At the DD-PBE0 level, an interstitial N2 in amorphous InGaZnO_x (In:Ga:Zn = 4:1:1) (remark: a learned potential made the glass; not checked against measurements; a lower hop is often missed; one hop doesn't show how mobile it is) shows a SD of the minimum one-step N2 hopping barrier across sites bordering voids (charge state 0) of 0.70 eV.